Calculated properties

## SnPb2SeTe2 [P3m1, trigonal], neutral antisite selenium on the tin sublattice (Se_{Sn}), 24-atom cell, chemical potentials of the pure elements
DFT-LDA results
remark: doubtful: it includes the strain energy of another functional's geometry
energy of formation: 2.05 eV

## Ag2BaGeS4 [I222, orthorhombic], neutral germanium-site vacancy (V_{Ge}), 32-atom cell, chemical potentials of the pure elements
vdW-DF2 results
remark: doubtful: it includes the strain energy of another functional's geometry
energy of formation: 3.56 eV

## Cu2AgAu4 [Pbam, orthorhombic], neutral antisite copper on the gold sublattice (Cu_{Au}) (11-fold site), 28-atom cell, chemical potentials of the pure elements
r2SCAN+SOC results
remark: doubtful: it includes the strain energy of another functional's geometry
energy of formation: 0.41 eV

## InAl2N3 [R3], neutral Al-on-In antisite (site 2 of 2), 24-atom cell, from the pure elements
r2SCAN meta-GGA results
energy of formation: -3.40 eV